Computed values

r²SCAN molecular dynamics predicts that the recoil ejection of Ti from the surface of clean TiN(100) after substituting O for N at 5.6 nm⁻² (Ti kicked along the outward surface normal with 7.839 eV, bonded by 3 Ti-N and 2 Ti-O bonds, 0.27 Å beneath the topmost atom, 0.71 nm² supercell, T = 0 K, single trajectory) has a force pulling the Ti back (at 109.36 fs) of 0.52 eV/Å, a force pulling the Ti back (at 137.43 fs) of 0.31 eV/Å and a force pulling the Ti back (at 171.11 fs) of 0.17 eV/Å.